DFT results

| formula | space group | system | method | E(2+/0) - E_VBM [eV] | E_CBM - E(2+/0) [eV] |
|---|---|---|---|---|---|
| ZnGa₂Se₄ | P4̄2m | native Se interstitial (Seᵢ) | HSE06 | 0.61 | 1.56 |